Calculated properties

HSE06 gives neodymium-doped wurtzite GaN (25% of cation sites) (single-domain, fully relaxed Ga₃₆Nd₁₂N₄₈ supercell, one special quasi-random structure) (remark: the same calculation in r2SCAN+rVV10 missed its lab check) a piezoelectric constant d33 of 8.0 pm/V, a piezoelectric constant d31 of -4.1 pm/V, a piezoelectric constant d15 of -6.2 pm/V and a piezoelectric constant d33,f of a clamped film (along c) of 4.60 pm/V.
ωB97X-D3(BJ) gives the reactant complex of the gas-phase reaction Si(CH3)2(N(CH3)2)2 + SiH3NHSiH3 → Si(CH3)2(N(CH3)2)(N(SiH3)2) + HN(CH3)2 (singlet; second reactant: a molecular model of an imide bridge; surface modeled: silicon nitride) an entropy at 298 K and 1 bar relative to the separated reactants of -173.1 J/(mol K) and a total Hirshfeld charge on the first reactant's atoms of 0.11 e.